Calculated properties

Compound, Symmetry, System, Method, Calculated band gap [eV]
Cd2ZnS3, C2, -1% biaxial strain in the (001) plane, GGA-PBEsol, 1.24